Computed values

VGeSb in P4/nmm, No. 129 by PET-OMat-S (machine-learned potential) → shear modulus (Hill average) 88.25 GPa, Young's modulus (Hill average) 215.2 GPa, elastic constant C11 225.4 GPa, elastic constant C12 109.6 GPa, elastic constant C13 58.37 GPa, elastic constant C33 248.1 GPa